Compound	Space group	Method	Result
tetragonal RuCo₃La₂Si₄	P4̄m2	r²SCAN	number of electrons in occupied 4d states per Ru atom 7.5; Ru 4d-band center vs. EF (occupied states) -2.86 eV; number of electrons in occupied 3p states per Si atom 2.9; Si 3p-band center vs. EF (occupied states) -3.33 eV
tetragonal W₂AmNaO₈	I4̄	r²SCAN	local magnetic moment on Am 5.51 Bohr magnetons
monoclinic CdPbGeO₅	C2/c	r²SCAN	hull distance 27 meV per atom; cohesive energy 4.11 eV per atom; crystal density 7.26 g cm⁻³; heat of formation with spin-orbit effects included -1.334 eV per atom
orthorhombic RhPdMnS₄	Imma	r²SCAN	electric field gradient Vzz at Mn -1.12 ×10²¹ V/m²; EFG asymmetry parameter η at the Mn site 0.32; modulus of the manganese nuclear quadrupole coupling e²Qq/h 8.94 MHz; frequency of the uppermost Mn NQR line 2.63 MHz; electric field gradient Vzz at Rh -1.94 ×10²¹ V/m²; EFG asymmetry parameter η at the Rh site 0.58
orthorhombic PtRu₅V₆	Immm	r²SCAN	mean Bader atomic volume of vanadium 9.5 Å3; mean Bader atomic volume of ruthenium 17.5 Å3; mean Bader atomic volume of platinum 19.3 Å3
cubic Al₂₀V₂U	Fd3̄m	r²SCAN	g(EF) 0.39 per eV per atom
LaNiRhGaSb	P4/nmm	r²SCAN	electric field gradient Vzz at La -1.50 ×10²¹ V/m²; EFG asymmetry parameter η at the La site 0.00; modulus of the lanthanum nuclear quadrupole coupling e²Qq/h 7.49 MHz; frequency of the uppermost La NQR line 1.60 MHz; electric field gradient Vzz at Ni 0.55 ×10²¹ V/m²; EFG asymmetry parameter η at the Ni site 0.00
tetragonal ZnAuTi₂	P4/mmm	r²SCAN	net magnetization 0.00 Bohr magnetons per atom
tetragonal IrRuO₄	I4₁md	r²SCAN	elastic stiffness constant C11 531 GPa; elastic stiffness constant C12 64.2 GPa; elastic stiffness constant C13 197 GPa; elastic stiffness constant C33 607 GPa; elastic stiffness constant C44 119 GPa; elastic stiffness constant C66 31.0 GPa
monoclinic TlCeC₂O₆	C2/c	HSE	computed minimum direct band gap 4.45 eV
monoclinic FeZnGe₂O₆	C2/c	r2SCAN+U	net magnetization 0.00 Bohr magnetons per atom
hexagonal Ta₄CrS₈	P6₃/mmc	r²SCAN	closest Cr–S contact distance 2.43 Å; closest Ta–S contact distance 2.44 Å
trigonal Cu₂CeCaGe₂	P3̄m1	r²SCAN	V/N 20.2 Å^3/atom
TiAu3Zn2	P4/mmm	r²SCAN	computed energy band gap 0.00 eV
tetragonal VIn₂F₄	I4/mmm	r2SCAN+U	in-plane electron effective mass m*ab 0.43 m_e; electron effective mass along c 0.56 m_e
monoclinic RhNi₆Co₂	C2/m	r²SCAN	computed energy band gap 0.00 eV